Simulation summary

* Cd2Mg2Se3Te in #5, H_i center: r²SCAN+rVV10 with HSE06 band edges transition level above valence band (+1/-1) 1.48 eV, transition level below conduction band (+1/-1) 0.90 eV
* P3ScSr3 in #14, Sr_Sc center: hybrid DFT (HSE06) transition level above valence band (+3/-1) 0.65 eV, transition level below conduction band (+3/-1) 1.70 eV